Calculations on Pm-3m CoAl(110) on Pnma Na2S5(110) with r2SCAN+rVV10 (remark: this method failed a lab check: work of separation) yield a W_sep of 1.92 J/m².
Calculations on the CaCu5-type ThIr5(0001)/tetragonal titanium diantimonide (112) interface with r2SCAN+rVV10 yield a W_sep of 3.90 J/m², a shortest distance across the interface of 2.57 Å and a contact potential difference of 0.58 eV.
Calculations on the cubic tantalum nitride (100)/hexagonal molybdenum disulfide (0001) interface with r2SCAN+rVV10 yield a shortest distance across the interface of 2.66 Å and a dipole potential step across the interface of -1.61 eV.
Calculations on the YIr2/AlGaN2(10-10) contact with r²SCAN yield an interfacial energy per unit area (γ_int) of 1.16 J/m².
With r2SCAN+rVV10, we obtain for the tetragonal zinc gallium telluride (100)/cubic LuNiSb(100) interface a W_sep of 1.06 J/m², a shortest distance across the interface of 2.44 Å and a dipole potential step across the interface of 1.43 eV.
With r2SCAN with HSE06 band edges, we obtain for crystalline tungsten mononitride/a-HfSiO4, interfacial oxygen 7 nm⁻² (remark: a learned potential made the glass; doubtful) a ΦBp of 3.212 eV.
With r2SCAN+rVV10 with HSE06 band edges, we obtain for R-3m RbTmO2(0001) on P63/mmc SrAgP(10-12) (remark: 4f levels left out) a valence band lineup (RbTmO2 measured from SrAgP) of -0.32 eV and a conduction band lineup (RbTmO2 measured from SrAgP) of 3.85 eV.
Calculations on the Ti2Ga3/3C-SiC(100) contact with r2SCAN with HSE06 band edges (remark: this method failed its lab check) yield a ΦBn of 0.60 eV and a ΦBp of 1.62 eV.
Calculations on the In0.375Al0.625N–In0.25Al0.75N heterointerface (substrate: In0.375Al0.625N(0001)) with HSE06 with spin–orbit coupling yield a conduction band lineup (In0.25Al0.75N measured from In0.375Al0.625N) of 0.441 eV, a calculated energy gap of In0.375Al0.625N of 2.849 eV and a calculated energy gap of In0.25Al0.75N of 3.484 eV.
Calculations on crystalline NbYC2 on amorphous ZrO2 with 2 O/nm² between them with r²SCAN (remark: a learned potential made the glass) yield an electrode work function (WF) after interface cleavage of 4.197 eV and a work of adhesion Wad for rigid separation of 3.675 J/m².
Calculations on a tetragonal zirconium silicon sulfide (001) contact to cubic aluminum phosphide (100) with r2SCAN+rVV10 with HSE06 band edges (remark: this method failed a lab check: a barrier's change between two metals on one substrate) yield a ΦBn of 1.81 eV and a ΦBp of 0.46 eV.
With r2SCAN with hybrid band edges, we obtain for 1L-WSe2 covered by a-Er0.7Al0.3O0.91N0.39 (remark: a learned potential made the glass; this method failed its lab check; 4f levels left out) a CBO (Er0.7Al0.3O0.91N0.39 relative to WSe2) of 2.279 eV and a VBO (barrier for holes) of 0.004 eV.
Calculations on the In0.75Al0.1875Ga0.0625P–In0.9375Ga0.0625As0.5625P0.4375 heterointerface (substrate: InP(001)) with HSE06 with spin–orbit coupling yield a conduction band lineup (In0.9375Ga0.0625As0.5625P0.4375 measured from In0.75Al0.1875Ga0.0625P) of -0.499 eV, a valence band lineup (In0.75Al0.1875Ga0.0625P measured from In0.9375Ga0.0625As0.5625P0.4375) of -0.359 eV, a calculated energy gap of In0.75Al0.1875Ga0.0625P of 1.636 eV and a calculated energy gap of In0.9375Ga0.0625As0.5625P0.4375 of 0.778 eV.
With r2SCAN+rVV10, we obtain for the cubic zirconium nitride (100)/orthorhombic Bi2TeO6(010) interface a shortest distance across the interface of 1.89 Å and a dipole potential step across the interface of -4.06 eV.
Calculations on the hexagonal niobium nitride (10-10)/orthorhombic tetraindium triselenide (010) interface with r2SCAN+rVV10 (remark: this method failed a lab check: work of separation) yield a W_sep of 0.31 J/m².
With r²SCAN, we obtain for LaNi3 on 6H-SiC(000-1) an interfacial energy per unit area (γ_int) of 0.79 J/m².